We ran r2SCAN on tetragonal Ag2 Cd1 S4 Si1(100) (I-42m, tetragonal) (13.8-Å-thick slab) and found that its electron affinity is 5.2 eV.
We ran PBEsol on monoclinic As1 S5 Sc6(010) (C2/m, monoclinic) (5.5-Å-thick slab) and found that its surface energy σ is 1.2 J/m².
We ran r2SCAN on substitutional palladium on the platinum site (PdPt) (site 2 of 3) in tetragonal Pt-Zn compound Pt5Zn (P4/mmm, tetragonal) (1 in every 20 substituted) and found that its unit-cell edge length a is 2.768 Å, its length of lattice vector c is 11.67 Å, its ⟨dNN⟩ (dopant site, 12-fold coordination) is 2.752 Å and its per-atom volume change ΔV/V0 is -0.167 %.
When a neutral germanium interstitial (Ge_{i}) in tetragonal Ge1 P1 Ru2 Sr1 (I4mm, tetragonal) (periodic cell with 25 atoms) is calculated with optB88-vdW, the electronic density of states near the Fermi level (within about 0.4 eV) is 0.362 states/eV per atom.
We ran r2SCAN+D3(BJ) on a 2D sheet of monoclinic palladium zirconium molybdenum selenide PdZrMoSe6 (Cm, monoclinic) (2 layers thick) and found that its cleavage energy Ecl is 0.5 J/m².
We ran PBEsol on orthorhombic calcium cadmium oxide Ca2CdO3(001) (Immm, orthorhombic) (5.0-Å-thick slab) and found that its ionization potential is 3.0 eV.
When rhombohedral Ba-Mg-Au-Zn compound BaMgAuZn (R3m, rhombohedral) is calculated with PBEsol, the electronic density of states near the Fermi level (within about 0.2 eV) is 0.511 states/eV per atom, the average vF is 6.024 10⁵ m/s, the Hill-averaged shear modulus GH is 16.39 GPa, the VRH Young's modulus is 43.33 GPa, the second-order elastic constant C11 is 85.55 GPa and the second-order elastic constant C12 is 40.45 GPa.
We ran r2SCAN-L on tetragonal La-Ti-Ir-Ga compound LaTiIr2Ga (I-4m2, tetragonal) and found that its electronic density of states near the Fermi level (within about 0.2 eV) is 0.832 states/eV per atom.
When a neutral Rh-on-Nb antisite in NbRh2Zn (I4/mmm) (32-atom cell) is calculated with r2SCAN+SOC, the electronic density of states near the Fermi level (within about 0.4 eV) is 0.414 states/eV per atom.
When a neutral carbon interstitial (C_{i}) in trigonal C1 Nb10 Si6 (P-31m, trigonal) (periodic cell with 34 atoms) is calculated with r2SCAN, the maximum displacement of a host atom from its unrelaxed position is 0.130 Å.
We ran PBEsol+DMFT on orthorhombic Ti2O3 (dititanium trioxide) (Immm, orthorhombic) and found that its maximum long-time d-shell magnetic moment in the paramagnetic phase is 0.172 Bohr magnetons and its maximum equal-time d-shell moment is 1.341 Bohr magnetons.
When tetragonal lithium zinc hafnium sulfide Li2ZnHfS4 (P-42m, tetragonal) is calculated with SevenNet-0 (machine-learned potential), the compression modulus is 39 GPa.
When orthorhombic Al2 In1 N1 P2(100) (Imm2, orthorhombic) (3.8-Å-thick slab) is calculated with PBEsol, the surface energy σ is 0.7 J/m².
We ran PBEsol on monoclinic barium platinum antimonide BaPt2Sb2(110) (C2/m, monoclinic) (14.3-Å-thick slab) and found that its vacuum work function is 3.9 eV.
When monoclinic francium sodium iodide Fr2Na3I5(010) (C2/m, monoclinic) (4.9-Å-thick slab) is calculated with PBEsol, the electron affinity is 1.7 eV.
We ran LDA on neutral indium on the aluminum site (InAl) (next to 4 P) in trigonal Al3 As4 In3 P2 (P3m1, trigonal) (periodic cell with 48 atoms) and found that its calculated width of the largest electronic gap close to EF is 0.520 eV and its calculated electronic gap between occupied and empty levels is 0.520 eV.